Computed values

1. AlGa3N2Sb2 (space group Cm, #8): PBEsol density ρ 5.864 g/cc, mean nearest-neighbour distance 2.140 Å, lattice parameter a 11.77 Å, lattice constant b 3.090 Å, unit cell dimension c 9.015 Å, β (conventional cell) 118.7 degrees
2. titanium orthosilicate (TiSiO4) (space group F-43m, #216): PBE atomic volume 21.0 Å^3/atom
3. Al3In (space group Pm-3m): r²SCAN lowest zone-centre optic mode frequency (negative when imaginary) 92.73 cm⁻¹
4. TaNiSi (space group F-43m, #216): PBEsol heat of formation -0.38 eV/atom